Simulation summary

When adsorbed atomic P on the (111) surface of Cu (Fm-3m) (unreconstructed, with the B step (close-packed, with a triangular microfacet), on the vicinal (332) surface with terraces 11.7 Å wide, one P per 7.6 Å of step, with P in the terrace's middle, bonded to 4 Cu of the terrace) is calculated with PBEsol (remark: not checked against measurements), the E − E(most stable terrace site) is 0.07 eV.
We ran PBEsol on adsorbed atomic Cl on the (110) surface of NiAl (Pm-3m) (unreconstructed, with the step along [1-11], on the vicinal (5 4 -1) surface with terraces 10.5 Å wide, one Cl per 9.9 Å of step, with Cl at the step, bonded to 1 Al of the step's edge and 1 Ni of the step's edge) (remark: not checked against measurements) and found that its energy relative to the most stable terrace site (lower of 2 distinct values) is -0.63 eV and its E − E<sub>terrace</sub>,min, upper of 2 distinct values is -0.50 eV.
We ran PBEsol on atomic Si_ads on the (0001) face of ruthenium metal (P6<sub>3</sub>/mmc) (unreconstructed vicinal (01-19), alternating A and B steps, mean terrace width 10.5 Å, Si at the A step (close-packed, square microfacet), one per 8.1 Å of step, bonded to 2 step-foot, 2 step-edge and 1 terrace Ru) (remark: not checked against measurements) and found that its E − E(most stable terrace site) is -1.21 eV.
When atomic F_ads on the (111) face of cobalt (Fm-3m) (non-reconstructed (332) vicinal, 11.3 Å terraces separated by close-packed type-B steps with triangular microfacets, F at the step in 2-fold coordination with edge Co, F–F spacing 7.3 Å along the step) is calculated with RPBE on rescaled PBEsol geometries (remark: not checked against measurements), the E − E(most stable terrace site) is -0.56 eV.
We ran r2SCAN+rVV10 on rescaled PBEsol geometries on atomic Cu_ads on the (100) face of titanium mononitride (Fm-3m) (Cu at the step of the unreconstructed (501) vicinal (step line [010], 10.5 Å terraces, 8.4 Å of step per Cu), neighbours 1 edge N, 1 foot N, 1 subsurface Ti and 2 edge Ti) (remark: not checked against measurements) and found that its E − E(most stable terrace site) is -1.28 eV.